First-principles data

At the revTPSS level, aluminum (Fm-3m) (under an applied pressure of 12 GPa) shows a calculated band gap of 0.00 eV. In experiments on Al (Fm-3m) at ambient pressure, the band gap is 0 eV (a metal, no gap).